First-principles data

With LAK, we obtain for MoWNi4Si6 in Pm, no. 6 (remark: doubtful: it includes the strain energy of another functional's geometry) a ΔH_mix relative to MoNi2Si3 (Pmc21) and WNi2Si3 (Pmc21) of -0.182 meV atom⁻¹.